Calculated properties

Within DFT (r2SCAN), an O atom (bonded to 2 In and 1 Ga; 2.67 Å from the defect) at interstitial H (charge -1; as a hydroxyl; nearest metals Ga at 2.3 Å, Ga at 2.8 Å, In at 3.3 Å, In at 3.3 Å and In at 3.6 Å) in amorphous InGaZnO4 (cooled at 270 K/ps) (remark: such values missed their lab check; a learned potential made the glass; metals trap two of the electrons, and in HSE06 such forms are almost never as stable as charge +1) is found to have a quadrupole coupling C_Q of ¹⁷O of 2.69 MHz and a field-gradient asymmetry η of 0.59.